Relaxed structures from a DFT study of randomly placed Rh atoms on Ru sites in Ru (P63/mmc); 6.2 per 100 lattice sites

They can include metastable forms, forms that only their symmetry keeps from distorting, and reference structures, such as a clean host or a free molecule. Many lattices were held, and may come from another functional. Learned potentials proposed many of the starting structures, and made any amorphous part.

A periodic cell (12 Rh and 180 Ru atoms), relaxed in PBEsol with the lattice free:
192
Lattice="5.3729 -9.3054 -8.4746 10.7462 0 8.475 -5.3728 -9.3054 8.4748" pbc="T T T"
Ru 5.378 -10.853 -5.299
Ru 4.03 -8.528 -5.298
Ru 6.715 -8.537 -5.299
Ru 2.684 -12.407 -3.163
Ru 5.376 -12.411 -3.183
Ru 4.025 -10.08 -3.195
Ru 6.718 -10.079 -3.189
Ru 9.403 -10.085 -3.188
Ru 5.374 -7.76 -3.193
Ru 2.692 -7.747 -3.188
Ru 8.053 -7.748 -3.191
Ru 4.023 -5.43 -3.193
Rh 2.689 -15.508 -1.061
Ru 1.334 -13.181 -1.062
Ru 4.031 -13.186 -1.071
Ru 6.722 -13.187 -1.071
Rh 5.369 -10.86 -1.071
Ru 8.056 -10.855 -1.069
Ru 10.739 -10.865 -1.072
Ru 2.682 -10.849 -1.056
Rh 1.344 -8.538 -1.061
Ru 4.038 -8.53 -1.063
Ru 6.712 -8.529 -1.058
Rh 9.405 -8.525 -1.071
Ru 12.093 -8.522 -1.059
Ru 2.695 -6.199 -1.056
Rh 5.369 -6.2 -1.06
Ru 8.058 -6.202 -1.06
Ru 1.35 -3.871 -1.06
Ru 4.015 -3.882 -1.048
Ru 0.002 -3.101 1.045
Ru 5.369 -3.1 1.043
Ru 0 -17.061 1.056
Ru 2.689 -17.06 1.072
Ru 1.343 -14.735 1.069
Ru 4.029 -14.738 1.074
Ru 6.73 -14.736 1.062
Ru 0.007 -12.408 1.061
Ru 2.684 -12.413 1.055
Rh 5.373 -12.409 1.073
Ru 8.06 -12.414 1.06
Ru 10.744 -12.411 1.059
Ru 1.341 -10.081 1.076
Ru 4.031 -10.07 1.074
Ru 6.714 -10.075 1.073
Rh 9.404 -10.08 1.074
Ru 12.093 -10.085 1.052
Ru 14.77 -10.083 1.06
Ru -0.003 -7.757 1.083
Ru 2.693 -7.758 1.067
Ru 5.371 -7.759 1.072
Ru 13.435 -7.756 1.061
Ru 8.05 -7.749 1.071
Ru 10.752 -7.744 1.072
Ru 1.343 -5.427 1.07
Ru 4.028 -5.425 1.075
Ru 6.725 -5.43 1.062
Ru 9.403 -5.427 1.06
Ru 2.686 -3.103 1.059
Ru 1.344 -0.779 1.056
Ru 4.032 -17.841 3.18
Ru -0.001 -15.509 3.176
Ru 2.687 -15.505 3.179
Ru 5.378 -15.508 3.178
Ru 8.063 -15.508 3.183
Ru -1.344 -13.182 3.164
Ru 1.347 -13.184 3.167
Ru 4.03 -13.186 3.188
Ru 6.717 -13.185 3.194
Ru 9.407 -13.18 3.178
Ru 12.081 -13.179 3.177
Ru 0 -10.856 3.168
Ru 2.686 -10.861 3.176
Ru 5.372 -10.853 3.191
Ru 8.056 -10.857 3.191
Ru 10.75 -10.861 3.19
Ru 13.424 -10.854 3.18
Ru -1.344 -8.531 3.178
Ru 1.34 -8.524 3.179
Ru 4.031 -8.523 3.18
Ru 6.717 -8.528 3.181
Ru 9.399 -8.521 3.19
Ru 12.091 -8.536 3.176
Ru -0.002 -6.209 3.179
Ru 2.687 -6.204 3.178
Ru 5.373 -6.208 3.179
Ru 8.058 -6.207 3.179
Ru 10.745 -6.2 3.179
Ru 13.432 -6.2 3.176
Rh -1.345 -3.878 3.177
Ru 1.355 -3.874 3.176
Ru 4.015 -3.873 3.179
Rh 6.716 -3.876 3.18
Ru 9.41 -3.869 3.178
Ru 2.688 -1.551 3.178
Ru 5.365 -1.549 3.18
Ru 5.378 -17.056 5.283
Ru 8.061 -17.06 5.296
Ru 1.35 -14.737 5.283
Ru 4.029 -14.734 5.299
Ru 6.72 -14.735 5.298
Ru 9.403 -14.731 5.298
Ru 12.086 -14.732 5.283
Ru -2.692 -12.413 5.292
Rh 0.001 -12.409 5.3
Ru 2.691 -12.412 5.294
Ru 5.369 -12.407 5.3
Ru 8.061 -12.408 5.296
Ru 10.746 -12.408 5.296
Ru -1.344 -10.077 5.294
Ru 1.344 -10.075 5.297
Ru 4.03 -10.078 5.297
Ru 6.716 -10.082 5.296
Ru 9.405 -10.081 5.298
Ru 12.089 -10.088 5.282
Ru -2.683 -7.764 5.286
Ru 0 -7.757 5.302
Ru 2.684 -7.758 5.299
Ru 5.373 -7.754 5.301
Ru 8.059 -7.753 5.298
Ru 10.744 -7.755 5.273
Ru -1.341 -5.431 5.297
Ru 1.343 -5.428 5.295
Ru 4.032 -5.427 5.299
Ru 6.715 -5.429 5.31
Ru 9.399 -5.425 5.282
Ru 12.093 -5.429 5.287
Ru 2.685 -3.101 5.302
Ru 5.369 -3.101 5.305
Ru 8.06 -3.1 5.307
Ru 10.754 -3.102 5.298
Ru 6.715 -0.778 5.299
Ru 9.396 -17.837 7.415
Ru 5.371 -15.504 7.415
Ru 8.066 -15.509 7.415
Ru 10.741 -15.506 7.417
Ru 1.357 -13.19 7.426
Ru 4.032 -13.177 7.419
Ru 6.714 -13.19 7.415
Ru 9.408 -13.176 7.416
Ru -2.683 -10.867 7.413
Ru 2.679 -10.864 7.404
Ru 5.38 -10.857 7.405
Ru 8.062 -10.85 7.416
Ru 10.755 -10.868 7.417
Ru -0.004 -10.843 7.426
Ru -4.028 -8.537 7.414
Ru -1.343 -8.536 7.417
Ru 1.346 -8.533 7.419
Ru 4.029 -8.524 7.408
Ru 6.721 -8.531 7.419
Ru 9.395 -8.532 7.414
Ru 0.007 -6.204 7.417
Ru 2.677 -6.198 7.412
Ru 5.38 -6.204 7.414
Ru 8.052 -6.203 7.418
Rh 10.746 -6.2 7.415
Ru 4.03 -3.877 7.417
Ru 6.712 -3.871 7.418
Ru 9.399 -3.88 7.411
Ru 8.066 -1.556 7.413
Ru 10.749 -1.544 7.417
Ru 6.711 -14.735 9.534
Ru 9.402 -14.732 9.534
Ru 2.685 -12.41 9.522
Ru 5.382 -12.41 9.532
Ru 8.056 -12.406 9.534
Ru -1.339 -10.081 9.534
Ru 1.339 -10.085 9.538
Rh 4.031 -10.081 9.532
Ru 6.723 -10.083 9.539
Ru 9.402 -10.083 9.532
Ru -0.001 -7.757 9.533
Ru 8.062 -7.756 9.534
Ru 2.685 -7.742 9.534
Ru 5.374 -7.748 9.536
Ru 4.029 -5.432 9.533
Ru 6.71 -5.426 9.536
Ru 9.398 -5.431 9.533
Ru 8.06 -3.099 9.526
Ru 6.712 -13.184 11.652
Ru 2.689 -10.852 11.665
Ru 5.375 -10.859 11.664
Ru 8.062 -10.858 11.655
Ru 1.345 -8.528 11.654
Ru 4.028 -8.532 11.665
Ru 6.719 -8.526 11.651
Ru 5.372 -6.201 11.657
Ru 8.056 -6.21 11.653
Ru 4.032 -10.082 13.773
Ru 6.719 -10.082 13.769
Ru 5.374 -7.754 13.774

A periodic cell (12 Rh and 180 Ru atoms), relaxed in PBEsol with the lattice free:
192
Lattice="-8.053 9.3028 -4.238 -2.6859 4.6491 12.7124 10.7475 9.3101 -0.0034" pbc="T T T"
Ru -6.71 8.535 -3.193
Ru -5.366 10.858 -3.179
Ru -2.678 10.857 -3.183
Ru -4.027 13.181 -3.18
Ru -1.333 13.186 -3.184
Ru 0.009 15.511 -3.179
Ru 2.691 15.515 -3.199
Ru 1.352 17.83 -3.189
Rh -4.025 5.422 -1.067
Ru -1.33 5.438 -1.058
Ru 1.342 5.432 -1.059
Ru 0.007 7.746 -1.066
Ru 2.688 7.744 -1.059
Ru -5.367 7.768 -1.075
Ru -2.681 7.758 -1.058
Ru -6.703 10.079 -1.06
Ru -4.019 10.078 -1.062
Ru -1.343 10.076 -1.063
Rh 1.341 10.084 -1.059
Rh 4.043 10.091 -1.061
Ru -5.368 12.404 -1.061
Ru -2.676 12.406 -1.063
Ru 0.004 12.419 -1.061
Ru 5.383 12.413 -1.052
Ru 8.065 12.405 -1.05
Ru -1.334 14.73 -1.06
Ru 1.36 14.723 -1.063
Ru 4.023 14.727 -1.063
Ru 0 17.066 -1.064
Rh 2.696 17.06 -1.06
Ru 6.72 10.083 -1.045
Ru 2.69 12.416 -1.049
Ru -8.05 10.844 1.047
Ru -2.685 10.846 1.044
Ru -6.705 13.181 1.046
Ru -4.027 13.18 1.042
Ru -1.336 13.187 1.046
Ru 0.002 1.547 1.061
Ru -1.342 3.879 1.056
Ru 1.343 3.875 1.056
Ru -2.672 6.203 1.06
Ru -0.002 6.204 1.063
Ru 2.689 6.199 1.061
Ru 5.374 6.205 1.064
Ru -6.711 8.539 1.067
Ru -4.026 8.531 1.058
Ru -1.338 8.528 1.055
Ru 1.349 8.527 1.069
Ru 4.03 8.531 1.07
Ru 6.714 8.53 1.054
Ru -5.366 10.857 1.058
Ru -0.005 10.859 1.068
Ru 2.692 10.864 1.08
Ru 5.381 10.858 1.07
Ru 8.059 10.864 1.061
Ru 1.346 13.183 1.056
Ru 4.031 13.179 1.059
Ru 6.733 13.175 1.059
Ru -2.68 15.509 1.056
Ru 0.016 15.508 1.052
Ru 2.686 15.507 1.067
Rh 5.372 15.517 1.057
Ru -1.34 17.836 1.054
Ru 1.344 17.838 1.07
Ru 0.002 3.103 3.175
Rh -4.026 5.424 3.19
Ru -1.334 5.431 3.179
Ru 1.343 5.426 3.177
Ru 4.035 5.431 3.177
Ru -5.376 7.773 3.188
Ru -2.678 7.755 3.174
Ru 0.001 7.759 3.178
Ru 2.686 7.752 3.174
Ru 5.379 7.757 3.176
Ru -6.707 10.071 3.182
Ru -4.024 10.072 3.176
Ru -1.346 10.066 3.165
Ru 1.349 10.078 3.164
Ru 4.038 10.09 3.177
Ru 6.722 10.082 3.179
Ru 9.398 10.089 3.172
Rh -8.049 12.406 3.173
Ru -5.366 12.413 3.174
Rh -2.683 12.405 3.176
Ru 0.008 12.415 3.16
Ru 2.682 12.405 3.167
Ru 5.383 12.402 3.164
Ru 8.069 12.398 3.179
Ru -4.027 14.735 3.174
Ru -1.333 14.738 3.17
Ru 1.354 14.732 3.177
Ru 4.022 14.735 3.175
Ru -2.678 17.058 3.175
Ru 0.006 17.062 3.172
Ru 2.695 17.062 3.175
Ru 1.351 19.381 3.174
Ru -1.351 3.88 5.285
Ru -2.676 6.206 5.308
Ru 0.001 6.199 5.299
Ru 2.686 6.209 5.289
Ru -4.029 8.523 5.297
Ru -1.348 8.523 5.296
Ru 1.356 8.53 5.295
Ru 4.029 8.529 5.293
Ru -2.688 10.849 5.309
Ru 2.69 10.848 5.299
Ru -8.056 10.85 5.308
Ru -5.364 10.856 5.291
Rh 0 10.853 5.293
Ru 5.376 10.853 5.298
Ru 8.065 10.858 5.298
Ru -9.399 13.181 5.306
Ru -6.707 13.18 5.309
Ru -4.029 13.183 5.309
Ru -1.33 13.188 5.306
Ru 1.341 13.185 5.297
Rh 4.035 13.181 5.291
Ru 6.726 13.173 5.308
Ru -5.364 15.506 5.296
Ru -2.678 15.5 5.292
Ru 0.005 15.509 5.291
Ru 2.687 15.509 5.295
Ru 5.373 15.52 5.302
Ru -4.024 17.835 5.295
Ru -1.338 17.834 5.295
Ru 1.352 17.827 5.295
Ru 4.037 17.841 5.294
Ru 0.006 20.167 5.288
Ru -1.345 5.432 7.417
Ru 1.351 5.431 7.415
Ru -2.682 7.744 7.421
Ru 2.69 7.744 7.42
Ru -5.371 7.753 7.406
Ru 0.004 7.755 7.413
Ru -6.712 10.08 7.413
Ru -4.026 10.08 7.411
Ru -1.345 10.072 7.426
Ru 1.348 10.079 7.428
Ru 4.035 10.084 7.413
Ru 6.718 10.081 7.416
Ru -8.053 12.405 7.413
Ru -5.364 12.407 7.416
Ru -2.678 12.404 7.417
Ru 0.004 12.404 7.429
Ru 2.683 12.403 7.425
Ru 5.384 12.405 7.427
Ru 8.058 12.411 7.415
Ru -6.709 14.731 7.414
Ru -4.025 14.732 7.412
Ru -1.338 14.735 7.41
Ru 1.35 14.735 7.412
Ru 4.031 14.735 7.415
Ru 6.723 14.732 7.397
Ru -5.364 17.058 7.412
Ru -2.682 17.056 7.408
Ru 0.005 17.058 7.4
Ru 2.697 17.057 7.401
Ru -1.334 19.384 7.415
Ru 1.347 19.387 7.396
Ru 0.009 21.712 7.411
Ru -2.683 6.195 9.539
Ru -0.006 6.203 9.532
Ru -4.033 8.535 9.536
Ru -1.34 8.527 9.534
Ru 1.344 8.525 9.534
Ru -2.689 10.844 9.531
Ru -8.056 10.853 9.524
Ru -5.366 10.855 9.517
Ru -0.001 10.851 9.533
Ru 2.69 10.858 9.531
Ru 5.376 10.852 9.536
Ru -6.712 13.174 9.533
Ru -4.025 13.179 9.531
Ru -1.332 13.187 9.522
Ru 1.344 13.179 9.523
Ru 4.021 13.183 9.53
Ru 6.724 13.179 9.536
Ru -2.688 15.509 9.521
Ru 0.005 15.505 9.504
Ru 2.692 15.505 9.519
Rh 5.377 15.509 9.529
Ru -1.345 17.827 9.526
Rh 1.35 17.834 9.531
Ru 4.042 17.84 9.516
Ru 0.001 7.753 11.648
Ru 1.346 10.085 11.65
Ru 4.028 10.087 11.648
Ru 5.373 12.409 11.649
Ru -1.339 5.429 11.654
Ru -2.686 7.748 11.654
Ru 2.689 12.398 11.651
Ru 6.712 14.737 11.659

A periodic cell (12 Rh and 180 Ru atoms), relaxed in PBEsol with the lattice free:
192
Lattice="1.3387 -2.3188 12.7063 -12.1 -6.9851 0.0004 6.7123 -11.6242 -4.2429" pbc="T T T"
Ru -5.387 -17.058 -3.184
Ru -2.698 -17.06 -3.184
Ru -4.041 -14.737 -3.182
Ru -1.355 -14.733 -3.182
Ru 1.329 -14.732 -3.196
Ru -0.017 -12.408 -3.182
Rh 2.68 -12.403 -3.183
Ru 5.375 -12.402 -3.184
Ru 4.023 -10.072 -3.185
Ru -4.046 -17.836 -1.061
Ru -5.391 -15.508 -1.077
Ru -2.692 -15.507 -1.075
Ru -0.01 -15.496 -1.065
Ru -6.725 -13.188 -1.07
Ru -4.041 -13.181 -1.078
Ru -1.358 -13.184 -1.071
Ru 1.328 -13.177 -1.068
Ru 4.027 -13.168 -1.056
Ru -8.068 -10.855 -1.071
Ru -5.382 -10.854 -1.063
Ru -2.694 -10.854 -1.064
Ru -0.002 -10.855 -1.075
Ru 2.683 -10.855 -1.051
Ru 5.366 -10.854 -1.071
Ru -6.725 -8.531 -1.062
Ru -4.037 -8.528 -1.064
Ru -1.35 -8.528 -1.063
Ru 1.339 -8.522 -1.065
Ru 4.026 -8.527 -1.062
Ru -2.69 -6.209 -1.06
Ru -0.005 -6.203 -1.064
Ru 2.681 -6.203 -1.075
Ru 1.344 -3.873 -1.06
Ru -5.4 -17.055 1.049
Ru -2.692 -17.053 1.04
Ru -2.71 -12.404 1.041
Ru -4.042 -10.078 1.045
Ru -1.352 -10.076 1.042
Ru -0.004 -7.755 1.049
Ru -4.036 -5.431 1.047
Ru -1.344 -5.423 1.044
Ru -2.682 -3.105 1.031
Ru 0.001 -3.096 1.044
Ru -6.733 -14.74 1.054
Rh -4.045 -14.732 1.053
Ru -1.355 -14.741 1.056
Ru 1.329 -14.729 1.064
Rh -8.075 -12.406 1.055
Ru -5.373 -12.402 1.056
Rh -0.011 -12.402 1.057
Ru 2.684 -12.411 1.054
Ru 5.363 -12.395 1.051
Ru -9.414 -10.077 1.058
Ru -6.725 -10.08 1.059
Ru 1.34 -10.061 1.053
Ru 4.025 -10.077 1.058
Ru -10.758 -7.763 1.058
Ru -8.069 -7.757 1.055
Ru -5.388 -7.761 1.055
Ru -2.693 -7.762 1.056
Ru 2.682 -7.759 1.056
Ru -6.719 -5.426 1.058
Ru 1.333 -5.428 1.056
Ru -0.005 -6.214 3.15
Ru -4.05 -17.825 3.153
Rh -1.354 -17.827 3.169
Ru -5.39 -15.499 3.175
Ru -2.704 -15.501 3.188
Ru -0.01 -15.491 3.171
Ru 2.675 -15.498 3.17
Ru -6.729 -13.18 3.18
Ru -4.04 -13.189 3.188
Ru -1.359 -13.182 3.182
Ru 1.33 -13.181 3.185
Ru 4.021 -13.169 3.172
Ru 6.709 -13.166 3.172
Ru -8.074 -10.855 3.184
Rh -2.696 -10.854 3.173
Ru 2.671 -10.851 3.168
Ru 5.371 -10.851 3.161
Ru -5.389 -10.849 3.177
Ru 0 -10.845 3.184
Ru -9.413 -8.532 3.176
Ru -6.724 -8.527 3.179
Ru -4.044 -8.519 3.171
Ru -1.351 -8.518 3.162
Ru 1.338 -8.518 3.161
Ru 4.025 -8.523 3.173
Ru -8.065 -6.203 3.173
Ru -5.377 -6.217 3.172
Ru -2.695 -6.218 3.164
Ru 2.679 -6.199 3.185
Rh -4.038 -3.874 3.175
Rh -1.337 -3.87 3.166
Ru 1.34 -3.866 3.173
Ru 0.005 -1.541 3.179
Ru -4.041 -19.38 5.286
Rh -5.392 -17.054 5.289
Ru -2.696 -17.056 5.301
Ru -0.018 -17.048 5.296
Ru -6.738 -14.726 5.279
Ru -4.046 -14.724 5.297
Ru -1.358 -14.727 5.288
Ru 1.331 -14.726 5.292
Ru 4.025 -14.718 5.287
Ru -8.079 -12.411 5.282
Ru -5.382 -12.404 5.277
Ru -2.702 -12.404 5.302
Ru -0.013 -12.402 5.293
Ru 2.673 -12.394 5.287
Ru 5.357 -12.398 5.29
Ru -9.418 -10.082 5.29
Ru -6.73 -10.081 5.292
Ru -4.041 -10.07 5.3
Ru -1.357 -10.075 5.303
Ru 1.344 -10.07 5.291
Ru 4.014 -10.075 5.285
Ru -10.755 -7.767 5.299
Ru -5.379 -7.753 5.297
Ru -2.708 -7.763 5.293
Rh -0.002 -7.754 5.295
Ru -8.075 -7.75 5.281
Ru 2.685 -7.748 5.293
Ru -6.715 -5.428 5.28
Ru -4.045 -5.425 5.3
Rh -1.352 -5.421 5.302
Ru 1.341 -5.417 5.287
Ru -2.686 -3.097 5.318
Ru 0.001 -3.087 5.306
Ru -4.05 -17.822 7.414
Ru -1.358 -17.827 7.408
Ru -5.391 -15.507 7.424
Ru -2.701 -15.501 7.408
Ru -0.014 -15.498 7.405
Ru 2.671 -15.497 7.391
Rh -6.732 -13.176 7.41
Ru -4.035 -13.174 7.411
Ru -1.362 -13.175 7.41
Ru 1.332 -13.176 7.409
Ru 4.018 -13.168 7.399
Ru 6.709 -13.168 7.406
Ru -2.699 -10.851 7.411
Ru -8.079 -10.85 7.41
Ru -5.383 -10.843 7.408
Ru -0.008 -10.846 7.405
Ru 2.681 -10.841 7.406
Ru 5.364 -10.845 7.418
Ru -9.41 -8.541 7.411
Ru -6.728 -8.532 7.409
Ru -4.045 -8.531 7.412
Ru -1.352 -8.523 7.417
Ru 1.34 -8.524 7.421
Ru 4.026 -8.527 7.407
Ru -5.373 -6.2 7.413
Ru -2.705 -6.202 7.42
Ru 0.003 -6.197 7.433
Ru 2.674 -6.191 7.411
Ru -1.345 -3.868 7.422
Ru 1.344 -3.864 7.408
Ru -5.394 -17.062 9.529
Ru -6.732 -14.729 9.539
Ru -4.046 -14.724 9.525
Ru -1.356 -14.726 9.526
Ru -8.077 -12.403 9.538
Ru -5.384 -12.398 9.539
Ru -2.699 -12.401 9.531
Ru -0.012 -12.398 9.522
Ru 2.674 -12.389 9.523
Ru -9.421 -10.074 9.531
Ru -6.731 -10.077 9.528
Ru -4.043 -10.076 9.53
Ru -1.354 -10.073 9.526
Ru 1.336 -10.078 9.528
Ru 4.02 -10.074 9.526
Ru -8.072 -7.754 9.542
Ru -5.385 -7.751 9.529
Ru -2.699 -7.752 9.526
Ru -0.008 -7.746 9.531
Ru 2.681 -7.747 9.525
Ru -4.038 -5.428 9.528
Ru -1.348 -5.423 9.524
Ru 1.339 -5.419 9.526
Ru -0.004 -3.095 9.531
Ru -8.076 -10.85 11.644
Ru -9.414 -8.531 11.649
Ru -6.726 -8.526 11.649
Ru -4.039 -8.526 11.646
Ru -5.383 -6.196 11.646
Ru -2.696 -6.196 11.646
Ru -0.004 -6.193 11.642
Ru -1.345 -3.871 11.636
Ru 1.341 -3.866 11.645
